BiSbTe3 in Cm, sheet, 2 layers by PBE+D3(BJ) => ionisation energy 4.83 eV
tetragonal InSe₂Tl(101) surface, 10.4 Å slab by r2SCAN => ionisation energy 4.97 eV